Simulation summary

- Ca2GaSbS5 (space group Pnma), (100) surface: r2SCAN+rVV10 (remark: perhaps lowered by a distortion) surface energy 0.4 J/m2
- PdAl2 (space group Fm-3m), (111) surface: DFT-r2SCAN surface energy 1.2 J/m2
- HfCo2B2 (space group I4/mmm), (116) surface, no spin: DFT-r2SCAN surface energy 3.0 J/m2
- Mg3Ni (space group P42/mnm), (212) surface, no spin: DFT-r2SCAN surface energy 1.0 J/m2
- InCdAgS3 (space group Cc, #9), (1 0 0) slab: r2SCAN+rVV10 (remark: may be polar) surface energy 0.6 J/m2
- ordered Mg0.5Hg0.5Te (space group R3m, #160), (01-18) slab: DFT-r2SCAN surface energy 0.3 J/m2
- TeBr (space group C2/m), (30-1) surface: r2SCAN+rVV10 surface energy 0.2 J/m2
- strontium metaniobate (SrNb2O6) (space group C2/c, #15), (0 0 1) slab: DFT-r2SCAN surface energy 0.5 J/m2
- GaTa4C3 (space group P63/mmc, #194), (20-23) slab: DFT-r2SCAN surface energy 2.5 J/m2
- gallium phosphate (GaPO4) (space group C2221, #20), (0 1 1) slab: DFT-r2SCAN surface energy 0.9 J/m2
- Ga3Co2 (space group P-3m1, #164), (01-12) slab: DFT-r2SCAN surface energy 1.6 J/m2
- AgCaSb (space group Pnma, #62), (1 0 0) slab: r2SCAN+rVV10 surface energy 0.9 J/m2
- KRbSiO3 (space group C2/m, #12), (0 0 1) slab: DFT-r2SCAN surface energy 0.4 J/m2
- BiSr2 (space group I4/mmm, #139), (1 1 2) slab: r2SCAN+rVV10 surface energy 0.6 J/m2
- TiK2S3 (space group C2/c, #15), (1 1 -1) slab: DFT-r2SCAN surface energy 0.2 J/m2
- Ca2BaO3 (space group P-3m1, #164), (10-13) slab: DFT-r2SCAN surface energy 0.7 J/m2
- VNb4S8 (space group P63/mmc, #194), (0001) slab: r2SCAN+rVV10 surface energy 0.9 J/m2
- FeCo4Al (space group C2/m), (101) surface: DFT-r2SCAN surface energy 2.4 J/m2
- IrPdO4 (space group P2/m, #10), (1 0 -2) slab: DFT-r2SCAN surface energy 1.3 J/m2
- CoCaSi2 (space group Cmcm, #63), (1 1 0) slab, nonmagnetic calculation: DFT-r2SCAN surface energy 1.2 J/m2
- Al2CTe (space group I-42d, #122), (1 0 1) slab: r2SCAN+rVV10 (remark: may be polar) surface energy 1.4 J/m2
- cubic Na3PSe4 (space group I-43m), (100) surface: r2SCAN+rVV10 surface energy 0.4 J/m2
- VMgO2 (space group R-3m, #166), (10-17) slab: r2SCAN+U (remark: may be polar) surface energy 1.8 J/m2
- 6H-Ta2Ba4O9 (space group P63/m, #176), (10-11) slab: DFT-r2SCAN (remark: perhaps lowered by a distortion) surface energy 0.9 J/m2